Task: estimate the PET-OMAD-S (machine-learned potential) result for In2PSb (P3m1).
Answer: elastic constant C44 17.12 GPa

Q: What does PET-OMAD-S (machine-learned potential) give for rhombohedral Cd1 Ge2 Li2 Sn1 (R3m)?
A: The elastic constant C44 is 19.78 GPa, the Poisson's ratio (Hill average) is 0.295, the longitudinal speed of sound in a polycrystal is 3.746 km/s, the transverse speed of sound in a polycrystal is 2.021 km/s and the elastic Debye temperature is 244.1 K.